[LAK on r2SCAN geometries] underdense amorphous InGaZnO4 of density 4.75 g/cm³, O atom (bonded to 3 In; 3.45 Å from the defect) at an O vacancy holding one H (charge -1; as H on metal; the missing O was bonded to 2 In, 1 Ga and 1 Zn; nearest metals Ga at 1.7 Å, Zn at 2.6 Å, In at 2.6 Å, In at 3.0 Å and Zn at 3.4 Å) (remark: such values missed their lab check; a learned potential made the glass; it may ionize in a larger cell; metals trap two of the electrons, and in HSE06 such forms are almost never as stable as charge +1; includes a lasting rearrangement of the glass): quadrupole coupling C_Q of ¹⁷O = 4.79 MHz